{"compound": "Al0.63Zr0.27Hf0.1O1.685 glass", "method": "r2SCAN+rVV10", "remark": "a learned potential made the glass", "Cahill-Pohl minimum thermal conductivity at 300 K [W/(m K)]": 1.2, "Cahill-Pohl minimum thermal conductivity at high temperature [W/(m K)]": 1.5, "longitudinal speed of sound [km/s]": 6.65, "transverse speed of sound [km/s]": 3.57}
{"compound": "Ge12Si8Te80 glass", "method": "r2SCAN+rVV10", "remark": "a learned potential made the glass; this method failed its lab check; its conductivities tend to be low", "Allen-Feldman thermal conductivity (600 K) [W/(m K)]": 0.123}
{"compound": "B0.47Si0.31Ge0.22O1.765 glass", "method": "r²SCAN", "remark": "a learned potential made the glass", "static dielectric constant": 3.871}
{"compound": "amorphous Si90Li10 oxide", "method": "r2SCAN+rVV10", "remark": "a learned potential made the glass", "mean Born charge (Li) [e]": 1.06, "mean Born charge (O) [e]": -1.62, "mean Born charge (Si) [e]": 3.21}